When an In6 Ir1(001) slab in P4/mmm, #123 is calculated with DFT (r2SCAN) (remark: perhaps lowered by a distortion), the surface formation energy is 0.42 J/m². We ran r2SCAN, for its lowest face on Ca1 Nd1 Ni4 P4 in P4/mmm, #123 and found that its surface energy is 0.98 J/m² and its workfunction ϕ is 3.70 eV. When U2Os3Al in R-3m is calculated with DFT (r2SCAN), the shear modulus is 42 GPa and the tensile modulus is 117 GPa. When Cu1 La1 O1 Te1 in P4/nmm, #129 is calculated with DFT (r2SCAN), the total magnetic moment per atom is 0.00 Bohr magnetons per atom. We ran r2SCAN+U+rVV10 on Mn2Ti3O8 in C2/m and found that its shear modulus is 41 GPa and its tensile modulus is 114 GPa. When SrTi7Al24 in P4/mmm is calculated with DFT (r2SCAN), the shear modulus is 78 GPa and the tensile modulus is 187 GPa. When an Ag2 Hg1 Se4 Si1(001) slab in I-42m, #121 is calculated with DFT (r2SCAN), the surface formation energy is 0.22 J/m². We ran HSE06+D3 on Ge1 In1 Se3 in P-31m, #162 and found that its volume is 24.3 Å³/atom. When Hf1 O6 Si2 in Ibam, #72 is calculated with DFT (r2SCAN), the ΔEf is -3.14 eV/atom. When a neutral In monovacancy (VIn) in Ca1 In5 Pd1 in P4/mmm, #123 (at the In-rich extreme) is calculated with DFT-PBEsol, the defect formation enthalpy ΔHf is 0.86 eV. When Al40 O96 P1 Sc23 in C222, #21 is calculated with DFT (r2SCAN), the ΔEf is -3.43 eV/atom. When CuBe2GaTe4 in I-42m is calculated with r2SCAN+rVV10, the ρ is 5.56 g/cc, the energy above the convex hull of competing phases is 17 meV per atom and the cohesion energy is 3.48 eV/atom. When Na1 Ni3 O5 in P21/m, #11 is calculated with DFT (r2SCAN), the total magnetic moment per atom is 0.00 Bohr magnetons per atom. We ran DFT (r2SCAN) on Li2 Mn1 O10 Si4 in P-1, #2 and found that its bulk modulus B0 is 48 GPa. We ran G₀W₀@r2SCAN on Ga2 Ge1 Mg1 N4 in I-42m, #121 and found that its calculated Eg (G0W0) is 3.81 eV. When a Hf2 N1(111) slab in P42/mnm, #136 is calculated with DFT (r2SCAN), the hydrogen adsorption energy calculated with the r²SCAN functional is -1.36 eV, the chlorine adsorption energy calculated with the r²SCAN functional is -2.97 eV and the r2SCAN-calculated ΔΔE_ads(H − Cl) is 1.61 eV.